Computed values

Within r2SCAN+rVV10, wurtzite AlN with In on 16.7% of the cation sites, with the dopants confined to every second basal plane (stress-free, Al40In8N48 cell, uniform polarization reversal through the layered hexagonal structure) (remark: this method missed its lab check; real films switch at far lower fields) is found to have an intrinsic coercive field from the path's steepest slope (forward) of 38.3 MV/cm and an intrinsic coercive field from the path's steepest slope (backward) of 38.3 MV/cm. gallium-doped Hf0.5Zr0.5O2 in the polar Pca2_1 phase, Ga on 6.25% of cation sites with compensating V_O on 1.56% of O sites (ε = 0% (biaxial), (001) film, Hf15Zr15Ga2O63 SQS supercell, uniform P reversal, oxygen moving across the cation planes via a Pbcm structure) was studied in DFT-r2SCAN (remark: the same calculation in r2SCAN+rVV10 missed its lab check; real films switch at far lower fields), where its intrinsic coercive field from the path's steepest slope (forward) equals 17.4 MV/cm and its intrinsic coercive field from the path's steepest slope (backward) equals 15.4 MV/cm. Within DFT-PBEsol, Ge-substituted Pca2₁ ZrO2, 3.12% of cation sites (zero stress, single Zr31GeO64 SQS, homogeneous polarization switching via the tetragonal phase) (remark: the same calculation in r2SCAN+rVV10 missed its lab check; real films switch at far lower fields) is found to have an intrinsic coercive field from the path's steepest slope (forward) of 8.1 MV/cm and an intrinsic coercive field from the path's steepest slope (backward) of 8.1 MV/cm. Pca2_1 Hf0.5Zr0.5O2:(La,Ti) with 6.25% La and 3.12% Ti on the cation sublattice and 1.56% charge-compensating V_O on the O sublattice (all stresses relaxed to zero, one SQS model Zr15Hf14La2TiO63, homogeneous (not domain-wall) switching with polar and spacer layers swapped) was studied in r2SCAN+rVV10 (remark: this method missed its lab check; real films switch at far lower fields), where its intrinsic coercive field from the path's steepest slope (forward) equals 9.8 MV/cm and its intrinsic coercive field from the path's steepest slope (backward) equals 9.3 MV/cm. Within DFT-PBEsol, polar orthorhombic (Pca21) HfO2 with Nd on 12.5% of the cation sites and compensating vacancies on 3.12% of the O sites (stress-free, one quasi-random Hf28Nd4O62 cell, uniform polarization reversal with oxygen crossing the cation planes, through Pbcm) (remark: the same calculation in r2SCAN+rVV10 missed its lab check; the polar phase is strongly distorted; includes an atom's hop to another site; real films switch at far lower fields) is found to have an intrinsic coercive field from the path's steepest slope (forward) of 16.7 MV/cm and an intrinsic coercive field from the path's steepest slope (backward) of 17.4 MV/cm. polar orthorhombic (Pca21) HfO2 with La on 6.25% of the cation sites and Nb on 6.25% of the cation sites (all stresses relaxed to zero, one SQS model Hf28La2Nb2O64, homogeneous (not domain-wall) switching with polar and spacer layers swapped) was studied in DFT-PBEsol (remark: the same calculation in r2SCAN+rVV10 missed its lab check; another path to the same state is lower; real films switch at far lower fields), where its intrinsic coercive field from the path's steepest slope (forward) equals 11.6 MV/cm and its intrinsic coercive field from the path's steepest slope (backward) equals 13.1 MV/cm. Within r2SCAN+rVV10, polar orthorhombic (Pca21) ZrO2 ((111) film, +2% biaxial strain, homogeneous switching via the tetragonal phase) (remark: this method missed its lab check; real films switch at far lower fields) is found to have an intrinsic coercive field from the path's steepest slope (forward) of 8.3 MV/cm and an intrinsic coercive field from the path's steepest slope (backward) of 8.3 MV/cm. Within r2SCAN+rVV10, Ti-substituted Pca2₁ HfO2, 6.25% of cation sites (ε = +3% (biaxial), (111) film, Hf30Ti2O64 SQS supercell, uniform P reversal, oxygen moving across the cation planes via a Pbcm structure) (remark: this method missed its lab check; real films switch at far lower fields) is found to have an intrinsic coercive field from the path's steepest slope (forward) of 16.7 MV/cm and an intrinsic coercive field from the path's steepest slope (backward) of 17.7 MV/cm. Within DFT-PBEsol, polar orthorhombic (Pca21) HfO2 with La on 12.5% of the cation sites and F on 6.25% of the anion sites (zero stress, single Hf28La4O60F4 SQS, homogeneous polarization switching via the tetragonal phase) (remark: the same calculation in r2SCAN+rVV10 missed its lab check; the tetragonal structure is distorted; real films switch at far lower fields) is found to have an intrinsic coercive field from the path's steepest slope (forward) of 16.8 MV/cm and an intrinsic coercive field from the path's steepest slope (backward) of 9.7 MV/cm. wurtzite-type Al0.75Sc0.25N with lanthanum substituted on 8.33% of the cation sites ((0001) film with ε_xx = ε_yy = +1% in the film plane, one Al32Sc12La4N48 SQS supercell, all dipoles reversed together via the layered hexagonal structure) was studied in DFT (LDA) (remark: the same calculation in r2SCAN+rVV10 missed its lab check; real films switch at far lower fields), where its intrinsic coercive field from the path's steepest slope (forward) equals 22.3 MV/cm and its intrinsic coercive field from the path's steepest slope (backward) equals 21.2 MV/cm. Ge-substituted Pca2₁ Hf0.5Zr0.5O2, 6.25% of cation sites (ε = -1% (biaxial), (001) film, Hf15Zr15Ge2O64 SQS supercell, uniform P reversal along the tetragonal-mediated path) was studied in DFT-PBEsol (remark: the same calculation in r2SCAN+rVV10 missed its lab check; real films switch at far lower fields), where its intrinsic coercive field from the path's steepest slope (forward) equals 8.8 MV/cm and its intrinsic coercive field from the path's steepest slope (backward) equals 10.2 MV/cm. Within DFT (LDA), Pca2_1 ZrO2:(Gd,Sc) with 3.12% Gd and 3.12% Sc on the cation sublattice and 1.56% charge-compensating V_O on the O sublattice (all stresses relaxed to zero, one SQS model Zr30GdScO63, homogeneous (not domain-wall) switching with polar and spacer layers swapped) (remark: the same calculation in r2SCAN+rVV10 missed its lab check; real films switch at far lower fields) is found to have an intrinsic coercive field from the path's steepest slope (forward) of 9.8 MV/cm and an intrinsic coercive field from the path's steepest slope (backward) of 8.2 MV/cm.